With GGA-PBEsol, we obtain for TaWIrNi₅ (Amm2) a θD^el of 395.7 K.
Calculations on SrMn₂N₃ (Cmcm) with r²SCAN yield a cell parameter a of 7.458 Å, a lattice parameter b of 9.499 Å, a unit-cell edge length c of 4.678 Å, a mass density of 4.801 g/cm³, a nearest-neighbor distance averaged over all atoms of 1.977 Å and a minimum first-shell distance around Mn of 1.759 Å.
Calculations on Zr₅Te₄ (I4/m) ((001)-plane biaxial strain: -1.5%) with optB86b-vdW yield a computed band gap of 0.0 eV.
Calculations on Y₂AuPt₃ (P4mm) with SevenNet-0 (machine-learned potential) (remark: without LO-TO splitting) yield a highest optical phonon frequency at Γ of 166 cm^-1.
Calculations on HP1-silicon(IV) sulfide ([010], [100] shear strain component = +2.4%) with BLYP+D3 (remark: doubtful) yield a me* of 0.62 mₑ.
With GGA-PBEsol, we obtain for Mg₄Sn₃GeAs₈ (P1) (uniaxial strain ε = +1% along [001]) a me* of 0.06 mₑ.
In the lab, PbBi2O6 (P-31m) shows an optical gap of 1.92 eV (PbSb2O6 type, diffuse reflectance). Calculations on PbBi₂O₆ (P3̄1m) with HSE yield a computed band gap of 1.2 eV.
With rVV10, we obtain for Sb₄TeSe₃Cl₄ (P3m1) (-2.4% biaxial strain in (0001), no Poisson relaxation) a computed direct gap Eg,dir of 0.733 eV.